r2SCAN ΔSCF on r2SCAN+rVV10 geometries predicts that a surface Al atom (bonded to 5 O, and to N of the adsorbate; 2.0 Å below the adsorbate-free surface's top heavy atom) beside intact adsorbed aniline on amorphous Al2O3 surface at a coverage of 7.2 OH per nm² (adsorbate coverage of 0.90 per nm²) (remark: one small patch, and a learned potential made the glass; the surface is metastable, as it has a lower form; its calibration, in a metal, may not carry over) has a core-level Al 2p3/2 binding energy (from the vacuum level of the adsorbate-free surface, calibrated to one measured line) of 79.76 eV.
PBEsol ΔSCF on r2SCAN+rVV10 geometries gives a surface Al atom (bonded to 6 Ru and 4 Al, and to Cl and W of the adsorbate; level with the adsorbate-free surface's top heavy atom) beside reacted WOCl4 (split into Cl3OW (on Al and Ru) and Cl (on Al and Ru)) on pristine RuAl(110) (adsorbate coverage of 1.00 per nm²) (remark: its lab check passed, but had no case like this; its calibration, in a metal, may not carry over; other products may be lower) a core-level Al 2p3/2 binding energy (from the Fermi level, calibrated to one measured line) of 72.41 eV.
RPBE ΔSCF on r2SCAN+rVV10 geometries predicts that a surface Al atom (bonded to 6 Ni and 2 Al, and to F of the adsorbate; 0.1 Å above the adsorbate-free surface's top heavy atom) beside reacted hexafluorobutadiene (split into 2 × F (on Al) and C4F4 (on Al and Ni)) on pristine NiAl(110) (adsorbate coverage of 1.08 per nm²) (remark: its lab check passed, but had no case like this; its calibration, in a metal, may not carry over; other products may be lower) has a core-level Al 2p3/2 binding energy (from the Fermi level, calibrated to one measured line) of 72.88 eV.
r2SCAN ΔSCF on r2SCAN+rVV10 geometries predicts that a surface Al atom (bonded to 3 N, and to Br of the adsorbate; 0.1 Å below the adsorbate-free surface's top heavy atom) beside intact adsorbed HBr on pristine AlN(10-10) (adsorbate coverage of 1.08 per nm²) (remark: its lab check passed, but had no case like this; its calibration, in a metal, may not carry over; at best metastable, as a reacted form is lower) has a core-level Al 2p3/2 binding energy (from the vacuum level of the adsorbate-free surface, calibrated to one measured line) of 78.20 eV.